Calculated properties

transition-state theory on ωB97M-V//r2SCAN+rVV10 predicts that the etch step (*O)2Si(OH)2 + HF(g) → (*O)2SiF(OH) + H2O(g) (HF replacing OH) on amorphous SiO2 slab with an areal density of 4.1 OH per nm² (at a site where one Si atom starts bonded to O at 1.60, O at 1.63, O at 1.64, O at 1.64 Å, 1.45 nm² cell) (remark: r2SCAN+rVV10 missed its lab check on barriers; one patch of a glass that a learned potential made; one site of one small amorphous model; the surface is metastable, as it has a lower form) has a log10 of the rate of crossing the barrier in s⁻¹ (from the gas at 1 Torr, per free site, 25 °C) of -3.7, a log10 of the rate of crossing the barrier in s⁻¹ (from the gas at 1 Torr, per free site, 250 °C) of -1.2, a log10 of the rate of crossing the barrier in s⁻¹ (from the gas at 1 Torr, per free site, 600 °C) of 0.2, a log10 of the rate constant of crossing the barrier in s⁻¹ (from the adsorbed state, 25 °C) of -2.4, a log10 of the rate constant of crossing the barrier in s⁻¹ (from the adsorbed state, 250 °C) of 3.7 and a log10 of the rate constant of crossing the barrier in s⁻¹ (from the adsorbed state, 600 °C) of 6.9. transition-state theory on RPBE//r2SCAN+rVV10 gives the etch step (*Si)2(*SiF)SnF + HF(g) → (*Si)(*SiF)SnF2 + *SiH (HF breaking the Sn-Si back bond; Sn in place of the reacting Si atom) on F/Si(100)-(2×1) with F-Si-Si-F dimers (1.18 nm² cell) (remark: r2SCAN+rVV10 missed its lab check on barriers) a log10 of the rate of crossing the barrier in s⁻¹ (from the gas at 1 Torr, per free site, 25 °C) of -18.5, a log10 of the rate of crossing the barrier in s⁻¹ (from the gas at 1 Torr, per free site, 250 °C) of -9.3, a log10 of the rate of crossing the barrier in s⁻¹ (from the gas at 1 Torr, per free site, 600 °C) of -4.3 and a log10 of the rate constant of crossing the barrier in s⁻¹ (from the adsorbed state, 25 °C) of -10.8.